Simulation summary

PET-MAD-S 1.6+D3(BJ) (machine-learned potential) predicts that Li3LaCSe (P3m1) has an atomic volume of 15 A^3/atom.
MACE-MPA-0 (machine-learned potential) gives a neutral O interstitial in Pd (Fm-3m) (27-atom cell, from the pure elements) a ΔE_f of 1.5 eV.